We ran PBEsol on the (110) face of nantokite (copper(I) chloride) (13.1 Å thick) and found that its ionization potential is 5.28 eV.
When a (001) film of WMo (about 10 Å thick ({211} on the underlying cubic axes), with V for the outermost W) is calculated with PBEsol, the ⟨dNN⟩ is 2.521 Å, the z_max − z_min of the atomic positions is 8.386 Å and the nearest-neighbour distance from a substitution site to the rest of the slab is 2.391 Å.
When the (110) face of chalcopyrite copper gallium diselenide (#122) (4.0 Å thick) is calculated with PBE+D3(BJ), the ionization potential is 5.48 eV.
We ran r2SCAN on the (001) face of erlichmanite (osmium disulfide) (8.4 Å thick) and found that its ionization potential is 4.98 eV.